According to r²SCAN, the (103) surface of DyMn2Si2 (I4/mmm) has an adsorption energy of intact NH$_{3}$ (r²SCAN) of -0.97 eV.

At the r²SCAN level, the (21-30) surface of NaBa3O (P63/mmc) shows an adsorption energy of intact NH$_{3}$ (r²SCAN) of -0.71 eV.

According to r²SCAN, a (31$\bar{1}$)-oriented Hf$_{2}$Ti$_{2}$N$_{3}$ surface (No. 12) has an adsorption energy of intact NH$_{3}$ (r²SCAN) of -0.97 eV.

According to r²SCAN, a (001)-oriented NiZr$_{2}$N$_{2}$ surface (No. 139) has an adsorption energy of intact NH$_{3}$ (r²SCAN) of -0.84 eV.

At the r²SCAN level, the (001) surface of Sc2HfN3 (I4/mmm) shows an adsorption energy of intact NH$_{3}$ (r²SCAN) of -0.66 eV.

At the r²SCAN level, a (10$\bar{1}$10)-oriented ordered ScSe$_{0.2}$S$_{0.8}$ surface (No. 166) shows an adsorption energy of intact NH$_{3}$ (r²SCAN) of -0.95 eV.

According to r²SCAN, a (100)-oriented Ti$_{7}$NbN$_{8}$ surface (No. 225) has an adsorption energy of intact NH$_{3}$ (r²SCAN) of -0.90 eV.

According to r²SCAN, the (001) surface of Hf2Zr3In3 (Immm) has an adsorption energy of intact NH$_{3}$ (r²SCAN) of -1.17 eV.

At the r²SCAN level, a (001)-oriented ThZrBi surface (No. 139) shows an adsorption energy of intact NH$_{3}$ (r²SCAN) of -0.69 eV.

According to r²SCAN, a (131)-oriented Ho$_{6}$P$_{5}$ surface (No. 12) has an adsorption energy of intact NH$_{3}$ (r²SCAN) of -1.03 eV.

At the r²SCAN level, a (010)-oriented SrCa$_{2}$Ag surface (No. 63) shows an adsorption energy of intact NH$_{3}$ (r²SCAN) of -0.74 eV.

At the r²SCAN level, a (112)-oriented EuZn$_{2}$Sn$_{2}$ surface (No. 129) shows an adsorption energy of intact NH$_{3}$ (r²SCAN) of -0.92 eV.